strontium chromium niobium oxide Sr3Cr2NbO9 (P-3m1) | r²SCAN+U (remark: has imaginary modes; may be too low, without LO-TO splitting) | highest lattice vibrational frequency: 850 cm-1
hexagonal gadolinium oxysulphide (P-3m1) | DFT-r2SCAN | highest lattice vibrational frequency: 543 cm-1 | maximum longitudinal phonon frequency at the Gamma point: 529 cm-1 | average phonon frequency: 261 cm-1 | Debye temperature θD from the average phonon frequency: 501 K | largest gap in the phonon spectrum: 0 cm-1 | ZPVE: 48.6 meV per atom
potassium tetraperoxotantalate(V) (I-42m) | DFT-r2SCAN | highest lattice vibrational frequency: 901 cm-1 | average phonon frequency: 320 cm-1 | Debye temperature θD from the average phonon frequency: 614 K | largest gap in the phonon spectrum: 296 cm-1 | ZPVE: 59.5 meV per atom | isochoric specific heat capacity (298 K): 0.557 J/g·K
Mg3InGaO6 (R3m) | DFT-r2SCAN | highest lattice vibrational frequency: 705 cm-1 | maximum longitudinal phonon frequency at the Gamma point: 705 cm-1 | average phonon frequency: 381 cm-1 | Debye temperature θD from the average phonon frequency: 732 K | largest gap in the phonon spectrum: 0 cm-1 | ZPVE: 70.9 meV per atom
potassium ammonozincate (P-1) | DFT-r2SCAN | highest lattice vibrational frequency: 3477 cm-1 | average phonon frequency: 991 cm-1 | Debye temperature θD from the average phonon frequency: 1902 K | largest gap in the phonon spectrum: 1798 cm-1 | ZPVE: 184.3 meV per atom | isochoric specific heat capacity (298 K): 1.04 J/g·K
strontium bismuth vanadium oxide SrBiVO5 (P-1) | DFT-r2SCAN | highest lattice vibrational frequency: 917 cm-1 | maximum longitudinal phonon frequency at the Gamma point: 917 cm-1 | average phonon frequency: 335 cm-1 | Debye temperature θD from the average phonon frequency: 643 K | largest gap in the phonon spectrum: 158 cm-1 | ZPVE: 62.3 meV per atom
MgRu2O6 (P321) | DFT-r2SCAN (remark: may be too low, without LO-TO splitting) | highest lattice vibrational frequency: 729 cm-1
double perovskite Ca2InNbO6 | DFT-r2SCAN | highest lattice vibrational frequency: 775 cm-1 | average phonon frequency: 329 cm-1 | Debye temperature θD from the average phonon frequency: 630 K | largest gap in the phonon spectrum: 97 cm-1 | ZPVE: 61.1 meV per atom | isochoric specific heat capacity (298 K): 0.517 J/g·K
BaP4Te2 (Pnma) | r²SCAN+rVV10 | highest lattice vibrational frequency: 497 cm-1 | average phonon frequency: 207 cm-1 | Debye temperature θD from the average phonon frequency: 398 K | largest gap in the phonon spectrum: 92 cm-1 | ZPVE: 38.6 meV per atom | isochoric specific heat capacity (298 K): 0.302 J/g·K
rubidium mercury palladium bromide Rb2Hg2PdBr8 (C2/m) | r²SCAN+rVV10 | highest lattice vibrational frequency: 254 cm-1 | maximum longitudinal phonon frequency at the Gamma point: 254 cm-1 | average phonon frequency: 95 cm-1 | Debye temperature θD from the average phonon frequency: 182 K | largest gap in the phonon spectrum: 42 cm-1 | ZPVE: 17.7 meV per atom
silver rhodium fluoride AgRhF5 (C2/c) | DFT-r2SCAN (remark: has imaginary modes; may be too low, without LO-TO splitting) | highest lattice vibrational frequency: 613 cm-1
Ca2MgAs2 (Cmc21) | r²SCAN+rVV10 | highest lattice vibrational frequency: 337 cm-1 | maximum longitudinal phonon frequency at the Gamma point: 334 cm-1 | average phonon frequency: 174 cm-1 | Debye temperature θD from the average phonon frequency: 334 K | largest gap in the phonon spectrum: 0 cm-1 | ZPVE: 32.4 meV per atom